Formula  Symmetry  System  Theory  Remark  Ionisation energy [eV]  expt.
GeBi2Se2Te2  #160  2D sheet, 1 layer  HSEsol  doubtful  5.11  -
SrCo2As2  I4/mmm  (101) surface, 3.8 Å film  PBE  -  4.37  -
wurtzite GaN(10-10) slab  -  8.3 Å film  LDA  -  6.03  GaN (P63mc): ionisation energy 7.5 eV (p-type; sum of electron affinity and band gap)
Sr4PdPb  Pmn21  (100) surface, 8.0 Å film  PBE  -  2.70  -
Al6Te3SeS2  -  2D sheet  LAK  doubtful  5.25  -
CdHg2Te3  -  film, in (010) orientation,, about 14 Å thick ({110} on the underlying cubic axes), with Se for the outermost Te  r2SCAN  -  5.41  -
chalcopyrite LiInTe2(110) slab  -  11.5 Å film  HSE06@PBE  -  6.09  -
BP  -  neutral B on the P site (B_P) in a sheet, 32-atom cell  LDA  -  5.50  -
hexagonal La2O2S(10-11) slab  #164  9.3 Å film  PBE0@PBE  -  5.86  -
GeSi3  Pmn21  (100) surface, 7.8 Å film, hydrogen-capped  HSE06@PBE  -  5.01  -
PbF2  -  film, in (001) orientation,, about 8 Å thick, with Cd for the outermost Pb  HSE06  -  8.25  -
ilmenite CdSnO3  R-3  (0001) surface, 20.0 Å film  PBEsol  -  6.42  -
CdIn2Se4(101) slab  #121  15.9 Å film  HSE06@PBE  -  6.38  -
GaAl4As3Sb2  R3m  (11-20) surface, 8.3 Å film  r2SCAN  -  5.29  -
PbSnO2  #129  2D sheet, 2 layers  revPBE+D3(BJ)  -  4.94  -
InGaN2(010) slab  #8  5.0 Å film  PBEsol  -  5.38  -